## orthorhombic Rh₃Ni₂V₃ [Pmmm, #47]
DFT (r2SCAN) results
shear modulus: 115 GPa
Young's modulus: 298 GPa
Poisson ratio: 0.29
density: 9.55 g/cm³
hydrostatic bulk modulus: 237 GPa
universal anisotropy index: 0.92